OH-terminated α-cristobalite SiO₂(101) with 4.9 single Si-OH groups per nm², band of the symmetric C-H stretch of CH3 bonded to O (3 modes per cell) at the reacting site after the step O-H* + Si(nPr)(OMe)3 → O-Si(OMe)3* + C3H8, slab model with a cell area of 1.6 nm² | rev-vdW-DF2 (remark: the product may have lower forms) | mean length of the bonds involved in the stretch 1.101 Å